First-principles data

According to DFT (LDA), TaNbN [No. 129] has an incompressibility of 286 GPa.